{"compound": "ZnGeO3", "space_group": "C2/c", "method": "rMS-RPBEl", "remark": "doubtful: it includes the strain energy of another functional's geometry", "heat of formation [eV atom⁻¹]": -1.39}
{"compound": "ordered PbSnSe0.5Te1.5", "space_group": "R3m, rhombohedral", "system": "-0.5% biaxial strain in the (0001) plane", "method": "MACE-MPA-0 (machine-learned potential)", "remark": "without LO-TO splitting", "highest optical phonon frequency at Γ [cm^-1]": 150}
{"compound": "Ga3AuSr", "space_group": "I4mm, tetragonal", "system": "on the lattice of SrNiGa3", "method": "LDA", "density of states N(E) averaged over approximately E_F ± 0.2 eV [states/eV per atom]": 0.333}
{"compound": "TaPdNi2Ge2", "space_group": "P4mm", "method": "rMS-RPBEl", "theoretical E_gap [eV]": 0.00}
{"compound": "Mg2BN2Br", "space_group": "C2/c, monoclinic", "method": "r²SCAN", "heat of formation [eV atom⁻¹]": -1.30}
{"compound": "TiLi2N2", "space_group": "P-3m1, trigonal", "method": "r²SCAN", "lowest zone-centre optic mode frequency (negative when imaginary) [cm^-1]": 111.1, "average high-frequency dielectric constant": 8.826, "direction-averaged n(0)": 2.971}
{"compound": "Lu2GaTe", "space_group": "R-3m", "method": "PET-MAD-S 1.6 (machine-learned potential)", "arithmetic mean of the Voigt and Reuss shear moduli [GPa]": 24.19, "E_VRH [GPa]": 63.78, "C11 [GPa]": 85.54, "C12 [GPa]": 37.94, "C13 [GPa]": 49.42, "C33 [GPa]": 83.54}
{"compound": "Cd2Sn2PAs3", "space_group": "C2", "method": "r²SCAN", "lowest zone-centre optic mode frequency (negative when imaginary) [cm^-1]": 47.45}
{"compound": "KLaPbF6", "space_group": "P3", "method": "HSE06", "remark": "without LO-TO splitting", "highest optical phonon frequency at Γ [cm^-1]": 390}
{"compound": "Pd6Ge2Si", "space_group": "P-6, hexagonal", "method": "HSE06", "density of states N(E) averaged over approximately E_F ± 0.2 eV [states/eV per atom]": 0.164}
{"compound": "PdTl2Cl3Br", "space_group": "Amm2, orthorhombic", "system": "+0.8% uniaxial strain along [001]", "method": "WC", "theoretical minimum direct energy gap [eV]": 1.318}
{"compound": "Zn6Se5S", "space_group": "P31m, trigonal", "method": "LDA", "remark": "doubtful: it includes the strain energy of another functional's geometry", "alloy formation enthalpy from the P63mc parent compounds ZnS and ZnSe [meV atom⁻¹]": 3.542}